DFT results

## RbCaBr2I (Pmma, no. 51)
PBEsol+D3(BJ) results
formation energy from the elements: -2.11 eV per atom

## Ga2BSbAs2 (P3m1, no. 156)
r2SCAN results
formation energy from the elements: -0.16 eV per atom

## LaScTa2S8 (Cm, no. 8)
PBE results
remark: doubtful
me*: 0.63 m0

## Cs3HoBr6 (Fm-3m, no. 225)
PBEsol results
net magnetization: 0.40 μB/atom

## MnFePdNi5 (P4/mmm, no. 123)
PET-OMat-S (machine-learned potential) results
Voigt–Reuss–Hill shear modulus: 84.69 GPa
modulus of elasticity (Hill average): 209.9 GPa
c11: 201.4 GPa
c12: 99.28 GPa
c13: 102.9 GPa
c33: 196.4 GPa

## SrPbTiSnO6 (P4mm, no. 99)
PBE results
calculated E_gap: 1.81 eV

## NaBiS2 (R-3m, no. 166), -1.5% biaxial strain in the (0001) plane
PBE+D3(BJ) results
E_strained − E_unstrained: 3.363 meV atom⁻¹
⟨σ∥⟩ (tension positive): -1.519 GPa

## Mn5FeSi2 (Amm2, no. 38)
r2SCAN+rVV10 results
remark: doubtful: it includes the strain energy of another functional's geometry
formation energy from the elements: -0.19 eV per atom